Crystal  Symmetry  Case  Functional  Remark  Result
trigonal LiTi₃S₆  P3̄m1  neutral Li-on-Ti antisite defect (LiTi) (site 2 of 2), 30-atom cell, from the pure elements  AM05  doubtful: it includes the strain energy of another functional's geometry  E_form 2.86 eV
tetragonal Bi₂ScAlO₆  I4/m  -  PBE0  -  calculated band gap 2.79 eV
trigonal InGaAlP₃  P3m1  neutral P monovacancy (VP) (next to 3 Al and 1 Ga), 24-atom cell  DFT-PBE  doubtful: the moment doesn't fit the electron count, so bands are partly filled on this k-mesh  total spin magnetic moment of the cell 0.778 Bohr magnetons; largest local magnetic moment (spin contribution) 0.045 Bohr magnetons
monoclinic HfZrO₄ (HZO)  P2₁  (100) surface, 15.1 Å film  DFT-PBEsol  -  EA 3.64 eV
tetragonal Sr₂TiSnO₆  I4/m  (100) surface, 8.4 Å film  MACE-MPA-0 (machine-learned potential)  -  surface energy γ 1.01 J m⁻²
rhombohedral BiInSe₃  R3m  2D sheet, 2 layers  PET-OMAD-S+D3(BJ) (machine-learned potential)  -  cleavage energy 0.67 J m⁻²
TiV3O8  P2/m  -  PW91  doubtful: it includes the strain energy of another functional's geometry  formation energy -2.51 eV/atom
NiAg  -  (110) film, about 8 Å thick, with Au for the outermost Ag  WC  -  magnetic moment per atom 0.19 Bohr magnetons per atom